First-principles data

Mn2RhGe (P4/mmm) by PET-OMat-S (machine-learned potential) => G_Hill 59.87 GPa, polycrystalline Young's modulus (Hill) 153.5 GPa, elastic tensor component C11 148.0 GPa, elastic tensor component C12 101.7 GPa, elastic tensor component C13 85.03 GPa, elastic tensor component C33 225.2 GPa
cubic Hf3TaC (Pm-3m, No. 221) by WC => volume 17.9 A^3/atom